PBEsol run on Cs2HgClBr3 [Immm, no. 71], biaxial ε∥ = +1%, (100) plane finished: energy relative to the unstrained structure = 0.738 meV per atom, mean biaxial stress (tension positive) = 0.308 GPa
PET-MAD-S 1.6+D3(BJ) (machine-learned potential) run on ordered Ga0.5Al0.5P0.5As0.5 [R3m, no. 160], uniaxial strain ∥ [0001]: -3%, transverse dimensions constant finished: energy relative to the unstrained structure = 9.444 meV per atom, σ (uniaxial, tension positive) = -4.871 GPa
r2SCAN-L run on B2PAs [Pmc21, no. 26], biaxial ε∥ = +2.4%, (001) plane finished: energy relative to the unstrained structure = 17.65 meV per atom, mean biaxial stress (tension positive) = 9.047 GPa
PBEsol run on In2Al5As4P3 [R3m, no. 160], biaxial ε∥ = -1%, (0001) plane finished: energy relative to the unstrained structure = 2.267 meV per atom, mean biaxial stress (tension positive) = -1.587 GPa
PBEsol run on In3AlSb3As [Cm], -1.5% uniaxial strain along [100], other dimensions held finished: energy relative to the unstrained structure = 1.873 meV per atom, σ (uniaxial, tension positive) = -1.288 GPa
PBEsol run on Ag3PO4 [P-3m1], +1% uniaxial strain along [11-20] finished: energy relative to the unstrained structure = 0.264 meV per atom, σ (uniaxial, tension positive) = 0.610 GPa
optB86b-vdW+U run on MgZnSSe [R3m], -2.4% biaxial strain in the (10-10) plane finished: energy relative to the unstrained structure = 8.070 meV per atom, mean biaxial stress (tension positive) = -2.312 GPa
PET-OMAD-S+D3(BJ) (machine-learned potential) run on BiSbSeTe2 [P2/m, no. 10], uniaxial strain ∥ [010]: -0.75% finished: energy relative to the unstrained structure = 0.210 meV per atom, σ (uniaxial, tension positive) = -0.317 GPa
r2SCAN run on Cs2LiInF6 [P-3m1], +0.75% shear strain between [11-20] and [0001] finished: energy relative to the unstrained structure = 0.019 meV per atom, shearing stress (τ) = 0.044 GPa
SOGGA run on SnSi6C [Pm, no. 6], -2.25% (100) biaxial strain, out-of-plane dimension fixed finished: energy relative to the unstrained structure = 14.92 meV per atom, mean biaxial stress (tension positive) = -6.091 GPa
MACE-MPA-0 (machine-learned potential) run on CuGaCl4 [I-4, no. 82], biaxial ε∥ = -1%, (001) plane (remark: doubtful: it relaxed to a cell whose proportions differ from the given one's by over 8%) finished: energy relative to the unstrained structure = 0.131 meV per atom, mean biaxial stress (tension positive) = -0.073 GPa
PET-OMat-S (machine-learned potential) run on In2O3 [Pbcn], -1.5% biaxial strain in the (010) plane finished: energy relative to the unstrained structure = 4.925 meV per atom, mean biaxial stress (tension positive) = -4.184 GPa
SevenNet-0+D3(BJ) (machine-learned potential) run on ZnTiO3 [Cmc21], +3% uniaxial strain along [010], other dimensions held finished: energy relative to the unstrained structure = 5.031 meV per atom, σ (uniaxial, tension positive) = 4.906 GPa
PET-OMAD-S+D3(BJ) (machine-learned potential) run on ordered Sc0.25Ga0.25Al0.5N [R3m, no. 160], biaxial ε∥ = +1.5%, (0001) plane finished: energy relative to the unstrained structure = 5.930 meV per atom, mean biaxial stress (tension positive) = 5.455 GPa
PET-OMat-S (machine-learned potential) run on Hf2CN4 [P-3m1, no. 164], uniaxial strain ∥ [0001]: +1% finished: energy relative to the unstrained structure = 1.057 meV per atom, σ (uniaxial, tension positive) = 2.744 GPa
rigid-ion Morse (force field) run on ordered Sn0.5Ge0.5O2 [I-4m2, no. 119], biaxial ε∥ = -0.8%, (001) plane finished: energy relative to the unstrained structure = 1.671 meV per atom, mean biaxial stress (tension positive) = -2.878 GPa
PBEsol run on MgCd2S3 [I-4m2, no. 119], uniaxial strain ∥ [001]: +0.5% finished: energy relative to the unstrained structure = 0.033 meV per atom, σ (uniaxial, tension positive) = 0.134 GPa
PBEsol run on Mg2Zn2STe3 [Pmm2], +2% uniaxial strain along [100] finished: energy relative to the unstrained structure = 1.725 meV per atom, σ (uniaxial, tension positive) = 0.981 GPa
PET-MAD-S 1.6 (machine-learned potential) run on zirconium(IV) molybdate [Pmn21, no. 31], uniaxial strain ∥ [001]: +2% finished: energy relative to the unstrained structure = 1.801 meV per atom, σ (uniaxial, tension positive) = 1.559 GPa
r2SCAN run on Al2BPAs2 [P3m1], -0.5% biaxial strain in the (0001) plane finished: energy relative to the unstrained structure = 0.557 meV per atom, mean biaxial stress (tension positive) = -0.917 GPa
PBEsol run on CdBe2S2Se [Imm2, no. 44], uniaxial strain ∥ [100]: +1.6% finished: energy relative to the unstrained structure = 1.468 meV per atom, σ (uniaxial, tension positive) = 1.625 GPa
PET-MAD-S 1.6 (machine-learned potential) run on TiAl2 [Cmmm, no. 65], biaxial ε∥ = -1%, (100) plane finished: energy relative to the unstrained structure = 2.103 meV per atom, mean biaxial stress (tension positive) = -2.133 GPa
MACE-MPA-0 (machine-learned potential) run on wurtzite zinc telluride [P63mc, no. 186], uniaxial strain ∥ [0001]: +3% finished: energy relative to the unstrained structure = 6.085 meV per atom, σ (uniaxial, tension positive) = 2.148 GPa
GFN1-xTB (tight binding) run on Ga3BP4 [P-4m2, no. 115], biaxial ε∥ = +2.25%, (001) plane finished: energy relative to the unstrained structure = 7.817 meV per atom, mean biaxial stress (tension positive) = 2.732 GPa